1. ordered CsGeICl0.5Br1.5 (P1): DFT (LDA) volumetric mass density 4.687 g/cm3, nearest-neighbor distance averaged over all atoms 2.847 angstrom, length of lattice vector a 5.310 angstrom, unit-cell edge length b 5.612 angstrom, lattice constant c 11.18 angstrom, mean nearest-neighbour (NN) separation for chlorine 2.352 angstrom